According to r2SCAN+rVV10, the indium rhenium sulfide InReS3 (P-1) has a crystallographic density D_x of 6.04 g/cm^3, an energy relative to competing phases of 56 meV per atom and a crystal binding energy relative to isolated atoms of 4.61 eV atom⁻¹.
According to HSE, HoOCl (P4/ncc) (remark: 4f levels left out) has a calculated smallest direct band-gap energy E_g,dir of 6.25 eV.
According to r²SCAN, the (42-3) surface of chromium sulfide Cr5S8 (C2/m) has a surface formation energy of 0.7 J/m².
According to r2SCAN+rVV10, Sb2S3 (Cmc21) has a magnetization M of 0.0 μ_B/atom.
According to r2SCAN+U, Mn5SiO12 (C2/m) has a formation energy from the elements of -2.0 eV atom⁻¹.
According to vdW-DF3-opt2, KSbSeS (P21/m) has a formation energy from the elements of -0.7 eV atom⁻¹.
According to HSE06+D3, PdTe6O13 (R-3) has a calculated E_g of 3.4 eV.
At the r2SCAN+U level, the cobalt gold oxide Co2Au2O5 (C2/m) (remark: the magnetic order is undecided) shows a magnetization M of 0.4 μ_B/atom.